First-principles data

the Σ33 (441)[1-10] symmetric tilt grain boundary in rock-salt TiN
functional: r²SCAN + Landauer transport
remark: this method missed its lab check on pure metals' clean boundaries; may not be converged
specific resistance: 0.719 fΩ m²
average probability of electron reflection: 47.9 %
G/A (Landauer): 0.6657 ×10¹⁵ S/m²

clean Si-Co-Si trilayer-terminated CoSi₂(111), surface Si atom (bonded to 3 Co and Si, and to Cl and Ti of the adsorbate; level with the adsorbate-free surface's top heavy atom) beside reacted TiCl4 (split into Cl3Ti (on Co and Si) and Cl (on Co and Si)), at a coverage of 0.91/nm²
functional: r²SCAN+rVV10
remark: other products may be lower
minimum Si–Co bond length: 2.22 Å
d_max(Si–Co): 2.29 Å
bonded Si–Si distance: 2.52 Å
bond length between surface Si and adsorbate Cl: 2.22 Å
bond length between surface Si and adsorbate Ti: 2.76 Å